Simulation summary

scalar-relativistic r2SCAN gives an isolated Rh⁰–I⁰ atom pair (spin-polarized (unrestricted), lowest state found) (remark: spin-contaminated, so the true ground state's may differ) an excess of α over β electrons at an interatomic distance of 0.5 Å of 0.00.
scalar-relativistic r2SCAN gives an isolated pair of neutral Be and Ga atoms (lowest electronic state found, spin-unrestricted) (remark: spin-contaminated, so the true ground state's may differ) an excess of α over β electrons at an interatomic distance of 2 Å of 1 and an excess of α over β electrons at an interatomic distance of 2.2 Å of 1.
scalar-relativistic ωB97M-V predicts that an isolated pair of neutral Kr and Zr atoms (lowest electronic state found, spin-unrestricted) (remark: unlike r2SCAN's) has an excess of α over β electrons at an interatomic distance of 2.4 Å of 2, an excess of α over β electrons at an interatomic distance of 2.6 Å of 2, an excess of α over β electrons at an interatomic distance of 2.8 Å of 2 and an excess of α over β electrons at an interatomic distance of 3 Å of 2.
scalar-relativistic r2SCAN predicts that an isolated P⁰–As⁰ atom pair (spin-polarized (unrestricted), lowest state found) has an excess of α over β electrons at an interatomic distance of 1.8 Å of 0.00 and an excess of α over β electrons at an interatomic distance of 2 Å of 0.00.
scalar-relativistic Hartree-Fock gives an isolated Xe⁰–Cs⁰ atom pair (spin-polarized (unrestricted), lowest state found) (remark: unlike r2SCAN's) an excess of α over β electrons at an interatomic distance of 0.8 Å of 7 and an excess of α over β electrons at an interatomic distance of 1.2 Å of 3.
scalar-relativistic Hartree-Fock gives an isolated pair of neutral K and Os atoms (lowest electronic state found, spin-unrestricted) (remark: unlike r2SCAN's) an excess of α over β electrons at an interatomic distance of 1.8 Å of 3.
scalar-relativistic PBE0 gives an isolated B⁰–Nb⁰ atom pair (spin-polarized (unrestricted), lowest state found) (remark: unlike r2SCAN's) an excess of α over β electrons at an interatomic distance of 0.7 Å of 2, an excess of α over β electrons at an interatomic distance of 0.8 Å of 2, an excess of α over β electrons at an interatomic distance of 0.9 Å of 2, an excess of α over β electrons at an interatomic distance of 1.3 Å of 0.00, an excess of α over β electrons at an interatomic distance of 1.4 Å of 0.00 and an excess of α over β electrons at an interatomic distance of 1.5 Å of 0.00.
scalar-relativistic r2SCAN predicts that an isolated Na⁰–Si⁰ atom pair (spin-polarized (unrestricted), lowest state found) has an excess of α over β electrons at an interatomic distance of 2.4 Å of 3.
scalar-relativistic r2SCAN predicts that an isolated He⁰–Ag⁰ atom pair (spin-polarized (unrestricted), lowest state found) has an excess of α over β electrons at an interatomic distance of 1.3 Å of 1, an excess of α over β electrons at an interatomic distance of 1.4 Å of 1, an excess of α over β electrons at an interatomic distance of 1.5 Å of 1, an excess of α over β electrons at an interatomic distance of 1.6 Å of 1, an excess of α over β electrons at an interatomic distance of 1.8 Å of 1 and an excess of α over β electrons at an interatomic distance of 2 Å of 1.
scalar-relativistic r2SCAN gives an isolated Xe⁰–Hf⁰ atom pair (spin-polarized (unrestricted), lowest state found) (remark: spin-contaminated, so the true ground state's may differ) an excess of α over β electrons at an interatomic distance of 0.45 Å of 0.00, an excess of α over β electrons at an interatomic distance of 1.5 Å of 0.00, an excess of α over β electrons at an interatomic distance of 1.6 Å of 0.00, an excess of α over β electrons at an interatomic distance of 1.8 Å of 2, an excess of α over β electrons at an interatomic distance of 2 Å of 2 and an excess of α over β electrons at an interatomic distance of 2.2 Å of 2.
scalar-relativistic r2SCAN gives an isolated pair of neutral O and Mg atoms (lowest electronic state found, spin-unrestricted) an excess of α over β electrons at an interatomic distance of 0.8 Å of 0.00 and an excess of α over β electrons at an interatomic distance of 0.9 Å of 0.00.
scalar-relativistic r2SCAN gives an isolated Li⁰–Ti⁰ atom pair (spin-polarized (unrestricted), lowest state found) an excess of α over β electrons at an interatomic distance of 2.2 Å of 3.